DFT results

Q: What does DD-RSH-CAM give for As on O's site in YAG (Y3Al5O12) [Ia-3d]?
A: The As–Al nearest-neighbour bond length for charge 0 is 2.22 Å, the distance of the As atom from the lattice site, charge 0 is 0.42 Å, the As–Al nearest-neighbour bond length for charge -1 is 2.19 Å and the distance of the As atom from the lattice site, charge -1 is 0.43 Å.

Q: What does r2SCAN meta-GGA give for substitutional As on the O site (AsO) in α-aluminium oxide [R-3c]?
A: The As–Al nearest-neighbour bond length for charge 0 is 2.13 Å, the distance of the As atom from the lattice site, charge 0 is 0.20 Å, the As–Al nearest-neighbour bond length for charge -1 is 2.11 Å and the distance of the As atom from the lattice site, charge -1 is 0.15 Å.

Q: What does r2SCAN meta-GGA give for As in an interstitial position (As_i) in normal spinel magnesium aluminum oxide (remark: the guest may have taken a host atom's site)?
A: The As–Al nearest-neighbour bond length for charge -3 is 2.29 Å.